First-principles data

We ran r2SCAN+rVV10 on Cd2Sb2AsI [C2/c, no. 15] and found that its bulk modulus B_0 is 37 GPa. We ran DFT-LDA on CoNb4Te4 [I4/m, no. 87] and found that its theoretical density is 8.33 g/cc and its ΔE vs. competing phases is 129 meV atom⁻¹. When NbNi6Si [Pm-3m, no. 221] is calculated with r2SCAN meta-GGA, the theoretical density is 8.73 g/cc, the ΔE vs. competing phases is 56 meV atom⁻¹, the E_coh per atom is 5.18 eV atom⁻¹ and the electronic density of states at the Fermi level N(E_F) is 0.50 per eV per atom. When CuAs [P63/mmc] is calculated with r2SCAN meta-GGA, the formation enthalpy is 0.06 eV atom⁻¹. When Cs3SnF5 [Ibam] is calculated with r2SCAN meta-GGA, the magnetic moment is 0.00 Bohr magnetons per atom. We ran HSE06 with spin-orbit coupling where it matters, at 300 K on Ga2Si2O7 [P21/c, no. 14] (carriers: electrons) and found that its HSE06 electron DOS mass is 0.41 mₑ. When Cu2ReCl6 [Pnn2] is calculated with r2SCAN+rVV10, the magnetic moment is 0.00 Bohr magnetons per atom. We ran band alignment (HSE06, as a correction to r2SCAN+rVV10) on the (010) facet of Li2ZnGeSe2S2 [Pmn21, no. 31] (against: water) and found that its CBM energy above the H⁺/H₂ level at pH 7 (HSE06) is 0.84 eV, its VBM offset below the O₂/H₂O redox level at pH 7 (HSE06) is 1.00 eV and its lower of the HER and OER driving forces at pH 7 for the most stable facet (HSE06) is 0.84 eV. When Ti6GaC5Sb [P-6m2, no. 187] is calculated with r2SCAN meta-GGA, the formation enthalpy is -0.85 eV atom⁻¹. We ran r2SCAN meta-GGA on LaRhGeO5 [Pbam] and found that its bulk modulus B_0 is 175 GPa. We ran r2SCAN meta-GGA on RbMg6(BF4)F12 [P21/m] and found that its formation enthalpy is -3.65 eV atom⁻¹. We ran r2SCAN meta-GGA on FePt4 [I4/m] and found that its computed band-gap energy is 0.00 eV. We ran r2SCAN meta-GGA on the (01-12) surface of TiNbMo [P3m1] and found that its specific surface energy is 2.48 J m-2. When lithium imide (Li2NH) [Pnma, no. 62] is calculated with r2SCAN meta-GGA, the volume is 8.3 Å3/atom. We ran HSE06 hybrid DFT on KMnW2O8 [P-1, no. 2] and found that its computed lowest direct bandgap is 3.04 eV. When the (11-26) surface of Mg2Ni3Cu [R-3m] (no spin) is calculated with r2SCAN meta-GGA, the WF is 4.12 eV.